Computed values

1. HfZrO4 (Pc), -0.8% biaxial strain in the (001) plane: PET-OMAD-S (machine-learned potential) (remark: without LO-TO splitting) highest-frequency Γ mode without LO–TO splitting 722 cm^-1